Crystal, Space group, Functional, Remark, Result
Ta3NbSb4O4, "P1, #1", optPBE-vdW, -, energy of formation -1.17 eV/atom
Pb3Se2Te, "C2/c, #15", DFT (PBEsol), without LO-TO splitting, top optical phonon 130 cm-1